DFT results

α-quartz SiO2(0001) with 9.7 geminal silanols per nm², Ga atom (bonded to 3 Cl, and to O of the surface) of intact adsorbed GaCl3, coverage 0.70 per nm²
functional: r2SCAN ΔSCF on r2SCAN+rVV10 geometries
remark: its lab check passed, but had no case like this; its calibration, in a metal, may not carry over
core-level Ga 2p3/2 binding energy (from the vacuum level of the adsorbate-free surface, calibrated to one measured line): 1124.42 eV

adsorbate-free β-Ga2O3(010), surface Ga atom (bonded to H and 3 O; 0.2 Å above the adsorbate-free surface's top heavy atom) beside reacted SiH3(NiPr2) (split into C6H16NSi (on Ga and O) and H (on Ga)), θ = 0.73 nm⁻²
functional: HSE06 ΔSCF on r2SCAN+rVV10 geometries
remark: its lab check passed, but had no case like this; the surface is metastable, as it has a lower form; its calibration, in a metal, may not carry over; other products may be lower
core-level Ga 2p3/2 binding energy (from the vacuum level of the adsorbate-free surface, calibrated to one measured line): 1122.97 eV

GaN(10-10) (clean surface), surface Ga atom (bonded to 3 N, and to Cl of the adsorbate; 0.1 Å below the adsorbate-free surface's top heavy atom; Ga-N 1.89 to 1.99 Å, Ga-adsorbate Cl 2.25 Å; one of 2 alike) beside intact adsorbed TaCl5, θ = 1.01 nm⁻²
functional: PBEsol ΔSCF on r2SCAN+rVV10 geometries
remark: its lab check passed, but had no case like this; partly dissociated, with a bond stretched by over 18%; its calibration, in a metal, may not carry over
core-level Ga 2p3/2 binding energy (from the vacuum level of the adsorbate-free surface, calibrated to one measured line): 1122.36 eV

In0.5Ga0.5As(110) (clean surface), surface Ga atom (bonded to 3 As, and to O of the adsorbate; 0.6 Å below the adsorbate-free surface's top heavy atom) beside intact adsorbed H2O, θ = 0.69 nm⁻²
functional: r2SCAN ΔSCF on r2SCAN+rVV10 geometries
remark: its lab check passed, but had no case like this; the alloy is an ordered stand-in; its calibration, in a metal, may not carry over
core-level Ga 2p3/2 binding energy (from the vacuum level of the adsorbate-free surface, calibrated to one measured line): 1121.96 eV

(0001) surface of β-Si3N4 with OH and NH coverages of 6.0 and 6.0 nm⁻², Ga atom (bonded to 3 C, and to O of the surface) of intact adsorbed GaEt3, θ = 0.67 nm⁻²
functional: PBEsol ΔSCF on r2SCAN+rVV10 geometries
remark: its lab check passed, but had no case like this; the surface is metastable, as it has a lower form; its calibration, in a metal, may not carry over
core-level Ga 2p3/2 binding energy (from the vacuum level of the adsorbate-free surface, calibrated to one measured line): 1121.41 eV

GaAs(110) (clean surface), surface Ga atom (bonded to 3 As, and to N of the adsorbate; 0.2 Å below the adsorbate-free surface's top heavy atom) beside intact adsorbed ZrCp(NMe2)3, θ = 0.74 nm⁻²
functional: PBEsol ΔSCF on r2SCAN+rVV10 geometries
remark: its lab check passed, but had no case like this; its calibration, in a metal, may not carry over
core-level Ga 2p3/2 binding energy (from the vacuum level of the adsorbate-free surface, calibrated to one measured line): 1121.46 eV

TiN(100) (clean surface), Ga atom (in C4H10Ga; bonded to 2 C, and to N and Ti of the surface) of the adsorbed product of the step GaEt3 → GaEt2* + Et*, θ = 0.86 nm⁻²
functional: r2SCAN ΔSCF on r2SCAN+rVV10 geometries
remark: its lab check passed, but had no case like this; its calibration, in a metal, may not carry over; the product may have lower forms
core-level Ga 2p3/2 binding energy (from the Fermi level, calibrated to one measured line): 1116.27 eV